{"compound": "Y2CO", "space_group": "C2/c, #15", "method": "r2SCAN", "average Bader volume of Y [Å^3]": 13.6, "average Bader volume of C [Å^3]": 19.0, "average Bader volume of O [Å^3]": 14.9}